r2SCAN-L gives Mg₃Y₃Ir₂Au (P6̄2m) a density of states within about 0.4 eV of the Fermi energy of 0.624 states/eV per atom.
DFT (r2SCAN) gives a neutral Ag-site vacancy (VAg) (site 2 of 2) in Pd₃Ni₃Ag₂Sn₄ (P2/m) (cell size N_atoms = 24) an average outward relaxation of the first-neighbor shell around the defect of -0.038 Å and a maximum atomic displacement in the host lattice of 0.135 Å.
DD-r2SCANH predicts that a neutral Li-on-Co antisite defect (LiCo) in Na₂LiCoH₆ (P3̄m1) (cell size N_atoms = 60) has a calculated electronic gap between occupied and empty levels of 3.039 eV, a cell spin magnetic moment of 2 μB and a maximum local spin moment of 0.158 μB.
hybrid DFT (HSE06) gives a neutral Nb-on-Al antisite defect (NbAl) (next to 8 Al and 4 Mo) in TiNbMo₂Al₁₂ (I4/mmm) (cell size N_atoms = 32) a density of states within about 0.4 eV of the Fermi energy of 0.274 states/eV per atom.
N12 gives substitutional Mo on the P site (MoP) (site 2 of 2) in CaP₂N₄ (Cc) (1 of 8 replaced) (remark: doubtful: differences from other cells or methods may come from unequal k-meshes, smearings or other settings) a maximum local spin moment of 0.642 μB.
hybrid DFT (HSE06) predicts that a neutral Si-site vacancy (VSi) (site 2 of 2) in Pt₂Pd₄GeSi₂ (P1) (cell size N_atoms = 27) has a density of states within about 0.4 eV of the Fermi energy of 0.270 states/eV per atom.
DFT (PBEsol) gives Cd₅Zn₂Se₇ (R3m) a bulk modulus K of 54 GPa.
DFT (r2SCAN) predicts that YCu₄Al₂ (I4/mmm) has a density of states within about 0.4 eV of the Fermi energy of 0.348 states/eV per atom.
hybrid DFT (HSE06) gives a neutral As-on-Sb antisite defect (AsSb) (site 1 of 3) in In₂Al₂AsSb₃ (P3m1) (32-site supercell, all Δμ = 0 relative to the elemental phases) (remark: doubtful: it includes the strain energy of another functional's geometry) a formation energy E_f of -0.25 eV.
hybrid DFT (HSE06) predicts that the Ta₂AlC(112̄0) surface (R3m) (t_film = 7.7 Å) (remark: doubtful: it includes the strain energy of another functional's geometry) has a surface energy γ of 3.06 J m⁻².
hybrid DFT (HSE06) gives a neutral Sn-on-Li antisite in LiSnAs (R-3m) (24-atom cell, from the pure elements) (remark: doubtful: it includes the strain energy of another functional's geometry) a formation energy E_f of 2.66 eV.
vdW-DF-C09 gives the RhPt₅Pd₄(110) surface (P4/mmm) (t_film = 3.9 Å) a density of states within about 0.2 eV of the Fermi energy of 1.775 states/eV per atom.
WC predicts that substitutional Bi on the Nb site (BiNb) (4-fold site) in pentaniobium trisilicide (Fmmm) (1 of 20 replaced) (remark: doubtful: it includes the strain energy of another functional's geometry) has a substitution energy of 5.51 eV.
Hartree-Fock gives Cd8SSe2Te5 (Pmm2) a calculated largest E_g near the Fermi energy of 6.861 eV and a calculated electronic gap between occupied and empty levels of 6.861 eV.
DFT (r2SCAN) predicts that Ta₃B₂As (P6₃/mmc) has an a-axis lattice constant of 3.348 Å and a c of 17.12 Å.
GAM gives YNi4ZnSn2 (R-3m) a density of states within about 0.2 eV of the Fermi energy of 0.600 states/eV per atom.